{"compound": "AgMnO₃", "space_group": "P1̄", "method": "r²SCAN+U", "volume [Å^3/atom]": 11.2}